Computed values

We ran r2SCAN+rVV10 on hexagonal CaTa$_{4}$O$_{11}$ (10$\bar{1}$2) with an orthorhombic LaLuO$_{3}$ (001) overlayer and found that its work of separation is 2.04 J/m², its shortest distance across is 1.97 Å and its interface dipole is -1.69 eV. We ran r2SCAN+rVV10 on body-centered cubic Nb (100) with a hexagonal WC (10$\bar{1}$0) overlayer and found that its work of separation is 5.03 J/m², its shortest distance across is 2.07 Å and its contact potential is 1.72 eV.